Computed values

Compound & Space group & System & Theory & Remark & Result \\
\hline
bixbyite In2O3 & Ia-3 & Zn on In's site next to Zn on In's site, charge -1, spin 1/2, on the In site with 6 O at a mean 2.18 Å and the In site with 6 O at a mean 2.19 Å, about C1 symmetry & DD-PBE0 on HSE06 geometries & this charge is never the stable one & net spin on all the In atoms -0.02 electrons; net spin on all the O atoms 1.01 electrons; net spin on all the Zn atoms 0.01 electrons \\
cubic indium phosphide & #216 & phosphorus vacancy paired with substitutional selenium on the phosphorus site (VP–SeP), spin-1/2 center with charge +1 and roughly C1 symmetry & DD-PBE0 on HSE06 geometries & this charge is never the stable one & net spin on all the In atoms 0.64 electrons; net spin on all the P atoms 0.34 electrons; net spin on all the Se atoms 0.02 electrons \\